orthorhombic Zn₅Ga₂Al₁₂ [Immm] by r2SCAN meta-GGA => Drude plasma frequency 8.71 eV, r.m.s. Fermi speed 11.6 ×10⁵ m/s, product of resistivity and mean free path 7.99 ×10⁻¹⁶ Ω m², minimum plasma frequency 8.35 eV, largest principal plasma frequency 9.20 eV, resistivity × MFP along the best axis 7.36 ×10⁻¹⁶ Ω m²
tetragonal RbBCl₄ [P-42₁c] by r2SCAN+rVV10 => E(VB) − E(VB−1) 0.00 eV